Simulation summary

1. scandium trialuminide in Pm-3m, no. 221, vacancy-mediated migration of Re, on Al's site, paired with a vacancy of Al, rich limits set by the pure elements or spontaneous vacancies, ignoring other compounds: DFT (r2SCAN) (remark: this method missed its lab check; diffusion in real samples may be far faster) activation energy for diffusion including vacancy formation in the aluminum-rich limit 3.93 eV, activation energy for diffusion including vacancy formation in the scandium-rich limit 3.28 eV
2. unsupported (011) thin film of polar orthorhombic HfO2 (space group Pmn21) with a thickness of 5 metal-atom layers, indexed on a 3.4 × 5.1 × 3.8 Å cell, with 2 × (O replaced by NH) on each face per 43 Å² cell: one-shot HSE06 on r²SCAN+rVV10 orbitals and geometries (remark: not checked against measurements; it may have no barrier to the lower form; sensitive to the arrangement of H; only metastable; the k-mesh can miss a band edge) ionization energy I at the face with positive polarization charge 4.09 eV, IP (P⁻ surface) 6.26 eV, E_vac − E_CBM at the positive polar face 1.23 eV, P− surface electron affinity 3.40 eV, calculated electronic band gap (counting any surface states) 2.86 eV
3. reaction MoH2(cyclo[CCHCHCHCH])(Cp)* → MoH2(Cp)* + cyclo[CCHCHCHCH]* on Mo/N-terminated β-Mo2N(001): r²SCAN+rVV10//rev-vdW-DF2 (remark: this method puts whole depositions too far uphill; an adsorbate's ring lies on the surface, and has nearly left its metal) reaction energy at infinite separation of the adsorbed species -0.32 eV
4. the reaction AlH(N(CH3)2)* → Al(N(CH3)2)* + H* on Al-terminated Ni2Al3(10-11): RPBE//rev-vdW-DF2 (remark: an earlier saddle may be higher) reaction barrier measured from the adsorbed reactant 0.57 eV
5. amorphous indium gallium zinc oxide with an atomic ratio of In:Ga:Zn = 3:2:1, O atom (bonded to 2 In, 1 Ga and 1 Zn; 2.15 Å from the defect) at an O vacancy (charge 0; the missing O was bonded to 1 In, 1 Ga and 1 Zn; nearest metals Zn at 2.1 Å, In at 2.3 Å, Ga at 2.5 Å, Ga at 2.6 Å and Zn at 3.2 Å): DFT (r2SCAN) (remark: not checked against measurements; a learned potential made the glass; with the core hole its sign may differ) initial-state ΔBE(O 1s) vs. the O mean in the defect-free film 0.34 eV, initial-state chemical shift of the O 1s XPS binding energy from the same atom's defect-free value 0.45 eV
6. O-precovered Ru(0001) (9.8 O per nm²) with adsorbed HCO, 1.02 nm² cell: rev-vdW-DF2 Bader charge on the adsorbate (net) -0.35 e, Δφ on adsorption -0.15 eV, highest harmonic vibrational frequency of the adsorbate 2917 cm^-1
7. gaseous LaH3, name: lanthanum trihydride: binary-encounter-Bethe (BEB) theory on G0W0 levels//ωB97X-D3(BJ) (remark: not checked against measurements) σ_max (total electron-impact ionization) 8.70 Å², E(σ_max) for electron-impact ionization 52 eV
8. V_O+H near the interface of the Hf0.5Zr0.5O2/SiO2/Si(001) stack, 0.1 Å into the amorphous Hf0.5Zr0.5O2 from interface 2, the first interface of SiO2 with Hf0.5Zr0.5O2: DFT (r2SCAN) (remark: one site in one model; the defect moves or rebonds away from this site; includes a wider rearrangement of the stack; a lower structure may be missing; not checked against measurements) E_bind (isolated H atom reference, EF = EV + Eg/2 of Si, > 0 if bound) 1.96 eV
9. Cl/Si0.5Ge0.5(100)-(2×1) at a coverage of one Cl on each dimer atom, etch step (*Ge)2SiCl2 → the surface without it + SiCl2(g) (SiCl2 leaving; once the site has reacted with 1 HCl), at the Si that starts bonded to Cl at 2.05, Cl at 2.07, Ge at 2.40 and Ge at 2.41 Å, whose 2.41 Å bond breaks, whose 2.40 Å bond breaks, 1.22 nm² cell: RPBE//r²SCAN+rVV10 (remark: r2SCAN+rVV10 missed its lab check on barriers; includes the strain of a crowded layer; one random arrangement of the alloy; the saddle may be that of another motion) kinetic barrier 1.14 eV, reverse activation barrier with respect to the adsorbed final state 0.20 eV, max(E_later − E_earlier) over all pairs of states on the reaction pathway, desorption included 1.14 eV
10. alpha-quartz silica in P3_221, no. 154, pair made of an interstitial Cu atom and substitutional Hf on the Si site, charge 0, spin 1/2, about C1 symmetry, nucleus: Cu with 2 O at 2.14 to 2.17 Å and 1 Hf at 2.61 Å, part of the defect and with the most spin: r²SCAN on HSE06 geometries (remark: transition-metal guests' couplings missed their lab check; this charge is never the stable one; much of the isotropic part may be the PAW potential's error; the orbital term is left out, and may be large) copper-63 isotropic hyperfine parameter 4552 MHz
11. monoclinic zirconium dioxide, pair made of substitutional N on the O site and substitutional Hf on the Zr site, charge +4, at a 3-fold site of O, C1 symmetry: HSE06 at r²SCAN's lattice average distance between the defect N atom and 2 neighboring O atoms 1.344 Å
12. amorphous indium gallium zinc oxide with an atomic ratio of In:Ga:Zn = 1:1:2, In atom (neighbours O at 2.07, 2.08, 2.11 and 2.12 Å; nearest metal Zn at 2.91 Å; 4.34 Å from the defect) at an O vacancy with one H 3.6 Å away (charge 0; as H on metal; the missing O was bonded to 1 In, 1 Ga and 2 Zn; the metals nearest to the vacant site are In at 2.0 Å, In at 2.0 Å, Zn at 2.1 Å, Ga at 2.6 Å and Zn at 3.3 Å): DFT (r2SCAN) (remark: not checked against measurements; a learned potential made the glass; it may ionize in a larger cell; this method's Ga and In couplings were 30 to 70% too small in two measured radicals; the isotropic part lacks core polarization; this form is never the stable one in HSE06) isotropic hyperfine interaction with the indium-115 nucleus 171 MHz, ¹¹⁵In HFCC (smallest-magnitude principal component) 170 MHz, middle eigenvalue of the In-115 hyperfine matrix (ordered by magnitude) 170 MHz, ¹¹⁵In hyperfine coupling tensor principal component (largest in magnitude) 174 MHz
13. amorphous In-Zn oxide (In:Zn = 1:3), O atom (bonded to 2 In and 2 Zn; to 3 In and 1 Zn without the defect; 3.28 Å from the defect) at an O vacancy (charge 0; the missing O was bonded to 1 In and 3 Zn; nearest metals Zn at 1.6 Å, Zn at 1.8 Å, Zn at 1.8 Å, In at 2.6 Å and Zn at 3.1 Å): LAK on r²SCAN geometries (remark: such values missed their lab check; a learned potential made the glass; the sign means little, as η is near 1) ¹⁷O NMR quadrupolar coupling parameter C_Q -2.58 MHz
14. bond-breaking step that turns adsorbed CH3NC(CH3)NCH2 into adsorbed CH3NC(CH3)NCH plus hydrogen adatom on Co/Si-terminated CoSi2(110): RPBE//rev-vdW-DF2 reaction barrier measured from the adsorbed reactant 1.03 eV, apparent activation barrier, referenced to the gas-phase reactant -1.01 eV
15. S on a Si site at the Si-terminated NiSi2(111)/N-terminated TiN(111) coincidence interface, substituting for Si 3.2 Å from the interface plane, one solute atom per 0.88 nm², matched at 7:12 surface cells, rotated by 10.9°, TiN strained by -2.8% and -2.8%: DFT (r2SCAN) (remark: not checked against measurements; an idealized interface, with no sites tried inside the TiN) E_seg relative to a substitutional site in bulk NiSi2 (negative if bound) -0.82 eV
16. vacuum-separated Hf0.5Zr0.5O2 (001) slab containing 4 cation planes and constructed from the tetragonal structure (space group P42/nmc), indexed on a 3.6 × 3.6 × 5.2 Å cell, Hf and Zr in alternate planes, with 2 H2O taken up on each face per 26 Å² cell: HSE06 on r²SCAN+rVV10 geometries (remark: the same calculation in r2SCAN+rVV10 missed its lab check; the bare film is only metastable; it may have no barrier to the lower form; only metastable) reaction energy per H2O taken up by the bare film (negative if exothermic) -0.931 eV
17. pristine Rh(111), C atom (bonded to H and 2 C, and to Rh of the surface; one of 5 alike) of intact adsorbed aniline, coverage 1.01 per nm²: r²SCAN ΔSCF on r²SCAN+rVV10 geometries (remark: not checked against measurements) core-level C 1s binding-energy shift (relative to C bonded to H and 2 C in gaseous aniline, a mean over 5 such atoms, after adding the adsorbate-free surface's work function) -0.44 eV, initial-state part of the C 1s shift (relative to C bonded to H and 2 C in gaseous aniline, a mean over 5 such atoms, after adding the adsorbate-free surface's work function) 2.29 eV, final-state (screening) part of the C 1s shift (relative to C bonded to H and 2 C in gaseous aniline, a mean over 5 such atoms, after adding the adsorbate-free surface's work function) -2.73 eV
18. Cl-doped InAs (F-43m, 6.25% of As sites substituted, 1.1×10²¹ cm⁻³), periodic array of neutral dopants, at the undoped r2SCAN+rVV10 lattice, lowest competing form, site symmetry 3m: DFT (r2SCAN) (remark: not checked against measurements) energy relative to the favoured configuration with site symmetry mm2 0.31 eV, ⟨dNN⟩ around Cl 2.866 Å, shortest Cl nearest-neighbor distance 2.739 Å, longest first-neighbour distance around the chlorine atom 3.247 Å, distance of Cl from the ideal lattice position 1.19 Å
19. amorphous indium gallium zinc oxide with an atomic ratio of In:Ga:Zn = 1:1:4, O atom (bonded to 2 Ga and 1 Zn; 2.80 Å from the defect) at an O vacancy holding one H (charge +1; as H on metal; the missing O was bonded to 2 Ga and 2 Zn; nearest metals Ga at 1.8 Å, Ga at 1.9 Å, Zn at 2.5 Å, Zn at 2.7 Å and Zn at 3.3 Å): HSE06 on r²SCAN geometries (remark: such values missed their lab check; a learned potential made the glass; includes a lasting rearrangement of the glass) ¹⁷O NMR quadrupolar coupling parameter C_Q 6.03 MHz
20. Ge-doped BP (F-43m, 6.7×10²⁰ cm⁻³, 1.56% of P sites substituted), periodic array of neutral dopants, at the undoped r2SCAN lattice, no spin-orbit coupling: TASK on r²SCAN geometries (remark: not checked against measurements) scattering potential of the dopant for valence band holes (product of cell volume and r.m.s. matrix element, wave vector change 0.60 Å⁻¹, 0.33 eV from the band edge) 35 eV Å³
21. interfacial Nb in the Rh(111)/SiO2(0001) coincidence interface (crystalline SiO2, α-quartz structure, O-terminated), substituting on the most compressed Rh site, one solute atom per 0.81 nm², matched at 13:4 surface cells, rotated by 13.9°, SiO2 strained by -1.5% and -1.5%: DFT (r2SCAN) (remark: not checked against measurements; an idealized interface, with no sites tried inside the SiO2; may depend strongly on the coverage) dopant or impurity segregation energy, bulk Rh substitutional site as zero (negative if trapped) -1.84 eV
22. bare (010) facet of the β polymorph of Ga2O3, ordered monolayer of the alcohol C4H10O (R-OH → RO* + H*, R = butyl, H* on a surface anion), 1.46 molecules per nm², 1 per cell: BEEF-vdW on rev-vdW-DF2 geometries (remark: this kind of calculation missed its lab check; such changes were mostly too negative; includes a rearrangement of the surface) coating-induced work function change Δφ from the vacuum level shift under flat-band conditions -0.12 eV
23. silicon carbodiimide nitride in Aea2, no. 41, substitutional Rh on the C site: DD-RSH-CAM (remark: less sure for a partly filled d or f shell; a charge may not be stable; an unsure finite-size correction; the carriers may be the host's own) (5−/3−) transition level above the valence band 7.31 eV, (5−/3−) transition level below the conduction band 0.15 eV
24. ZrSiO4 in I41/amd, Mn on Si's site: DFT (r2SCAN) (remark: this charge state isn't settled) net atomic charge of Mn from Bader analysis, defect charge state +3 2.09 e
25. adsorbed Ru(CH2C(CH)CH2) on RuAl(110) with mixed Al/Ru termination: r²SCAN+rVV10//rev-vdW-DF2 (remark: the same calculation in rev-vdW-DF2 missed its lab check; the slab's lower magnetic state isn't used) formation energy referenced to solid Ru and gas-phase CH4 and H2 4.67 eV
26. reaction AlH3(N(CH3)3)* → AlH2(N(CH3)3)* + H* on Mo(110) precovered with 2.3 (Cp) per nm², 1.75 nm² cell: r²SCAN+rVV10//rev-vdW-DF2 (remark: the same calculation in rev-vdW-DF2 missed its lab check on clean surfaces' barriers; the clean surface's cell may differ in width) change in transition-state energy from the clean surface, with both energies relative to the gas 0.34 eV
27. wurtzite InN in P63mc, Hf on In's site, charge +1, no free-carrier scattering, 1e20 defects/cm³, averaged over directions: PBEsol (partly with r²SCAN force constants) + T-matrix and Boltzmann transport (remark: the same calculation in r2SCAN missed its lab check on dopants that give free carriers; the defect's scattering is probably a little low; the host's gap nearly or wholly closes in this functional) phonon thermal conductivity at 300 K with defect-induced force-constant changes but no mass difference 85.7 W/(m K)
28. 4H-silicon carbide in P6_3mc, no. 186, pair made of an interstitial F atom and a Si-on-C antisite defect, on the quasi-cubic site of C, net spin 1 μB at charge +2 and 0 μB at charge +1, in a metastable form at charge +1: DD-r²SCAN + one-dimensional multiphonon theory with HSE06 coupling (remark: one charge is never the lowest (negative U); the carrier changes its orbital on the way; from an extrapolated curve; such values missed their lab check badly, and real capture can be far faster) direct nonradiative multiphonon hole capture cross section at T = 300 K, initial charge state +1 1.1e-17 cm²
29. gallium zinc oxide (amorphous, 1 Ga per 1 Zn), O atom (bonded to 1 Ga and 3 Zn; 3.98 Å from the defect) at interstitial H (charge -1; as a hydroxyl; nearest metals Ga at 2.5 Å, Ga at 2.6 Å, Zn at 2.6 Å, Zn at 2.9 Å and Zn at 3.4 Å): DFT (r2SCAN) (remark: such values missed their lab check; a learned potential made the glass; metals trap two of the electrons; includes a lasting rearrangement of the glass) ¹⁷O NMR quadrupolar coupling parameter C_Q -1.30 MHz, quadrupolar asymmetry 0.37
30. amorphous indium gallium zinc oxide with an atomic ratio of In:Ga:Zn = 5:1:6, O atom (neighbours Ga at 1.89 Å (which has 4 O), Zn at 2.01 Å (4 O), Zn at 2.15 Å (3 O), In at 2.21 Å (6 O); 2.66 Å from the defect) at interstitial H (charge -1; as H on metal; nearest metals Zn at 1.6 Å, Zn at 1.7 Å, In at 3.1 Å, In at 3.4 Å and Zn at 3.4 Å): DFT (r2SCAN) (remark: such values missed their lab check; a learned potential made the glass; usually not the lowest form at this charge; includes a lasting rearrangement of the glass; the sign means little, as η is near 1) ¹⁷O NMR quadrupolar coupling parameter C_Q 2.88 MHz, quadrupolar asymmetry 0.97
31. germanium in Fd-3m, no. 227, Cr_Ge at the 30° Shockley partial, Burgers vector 1/6⟨112⟩, line along ⟨110⟩, glide plane (111), core structure: glide set, with its core atoms paired along the line, one defect per 16.1 Å of line: HSE06 on r²SCAN geometries (remark: the same calculation in r2SCAN missed its lab check in Si; an electronic state is unsure) defect–dislocation interaction energy, attraction counted as positive, Fermi energy 0.11 eV above the valence band edge 0.64 eV, defect–dislocation interaction energy, attraction counted as positive, Fermi energy 0.61 eV above the valence band edge 1.03 eV
32. silicon in Fd-3m, no. 227, Cl interstitial at the 90° Shockley partial dislocation, Burgers vector 1/6⟨112⟩, line along ⟨110⟩, glide plane (111), core structure: glide set, with the single-period reconstruction, one defect per 15.4 Å of line: DFT (r2SCAN) (remark: this method missed its lab check; the clean core has a lower form, which was corrected for) defect–dislocation interaction energy, attraction counted as positive, Fermi energy 0.08 eV above the valence band edge 1.55 eV, defect–dislocation interaction energy, attraction counted as positive, Fermi energy 0.59 eV above the valence band edge 1.65 eV